DFT results

crystal, system, theory, remark, result
perovskite compound SrTiO3, "(111)-oriented film under +1% biaxial strain, space group P1, pseudocubic axes with a ≤ b ≤ c", DFT-PBEsol, "not checked against measurements; functionals disagree on how polar it is; the cell is polar, so this may be a frozen ferroelectric's response; omits the quantum motion that keeps real SrTiO3 non-polar", ionic polarization calculated from formal charges 17.3 μC/cm2
bare Co(0001), "surface Co atom (bonded to 9 Co, and to Hf of the adsorbate; 0.1 Å below the adsorbate-free surface's top heavy atom) beside the adsorbed product of the step HfCl4 → HfCl3* + Cl*, coverage 1.19 per nm²", r²SCAN on r²SCAN+rVV10 geometries, the product may have lower forms, "ground-state Bader charge of Co -0.51 e; Co Bader charge (core-hole state, incl. hole charge) -0.51 e; local spin magnetic moment on Co in the ground state 1.37 Bohr magnetons; local spin moment of Co in the presence of the core hole 0.26 Bohr magnetons"
gas-phase ion-pair formation e⁻ + GaMe(nBu) → Ga(nBu)⁺ + CH3⁻ + e⁻, -, r²SCAN-D4//ωB97X-D3(BJ), not checked against measurements, 0 K thermochemical threshold energy 8.65 eV
Ti-terminated C49 TiSi2(010) / 7 atomic planes of N-terminated rock-salt TiN(111) / Ti-terminated C49 TiSi2(010) junction, "listed bottom to top, 3:5:3 surface-cell match, strain ≤ 2.2%, close-packed rows parallel", RPBE, the same calculation in r2SCAN missed its lab check; an idealized interface; a lower structure may exist, adhesive work between TiN and the TiSi2 above it 2.77 J m⁻²
Cl substituting for Ni at the Σ5 (210)[001] symmetric tilt grain boundary in CsCl-type NiAl, 2.73 solute atoms per nm², LAK + Landauer transport, the same calculation in r2SCAN missed its lab check on pure metals' clean boundaries; the solute changed the boundary's structure; may not be converged, ΔRA relative to the clean boundary 0.498 fΩ m²; specific resistance (resistance × area) 1.35 fΩ m²; mean electron reflectance 57.7 %; area-normalized Landauer conductance 0.4279 ×10¹⁵ S/m²
formation of adsorbed atomic Al and adsorbed N(CH3)3 from Al(N(CH3)3)* on Ru(0001), -, rev-vdW-DF2, this method puts whole depositions too far uphill, ΔE_rxn (species adsorbed separately) 0.30 eV
Al(EtCp)Cl adsorbed on Al/Ir-terminated IrAl(110), -, rev-vdW-DF2, -, smallest bond length between Al of the adsorbate and Ir of the surface 2.52 Å; shortest Al-Al bond length at the adsorbate/surface interface 2.55 Å; smallest bond length between C of the adsorbate and Ir of the surface 2.22 Å; smallest bond length between C of the adsorbate and Al of the surface 2.31 Å; d_max(C-C) within the adsorbate 1.53 Å; d_Al–C of the adsorbed species 2.19 Å
reaction Ta((CH3)3CN)(N(CH3)2)3(g) + 6 Al(CH3CH(CH2)CH3)3(g) → Al3Ta(s) + 3 Al(CH3CH(CH2)CH3)2(N(CH3)2)(g) + (CH3)3CNH2(g) + 5 CH3CH(CH3)CH3(g) + 7 CH3C(CH2)CH3(g), -, RPBE//rev-vdW-DF2, "this method missed its lab check, putting depositions too far uphill", electronic contribution to the reaction energy -2.72 eV; ΔG at 200 °C with each gas at 1 bar -9.46 eV; ΔG at 300 °C with each gas at 1 bar -10.79 eV; ΔG at 400 °C with each gas at 1 bar -12.11 eV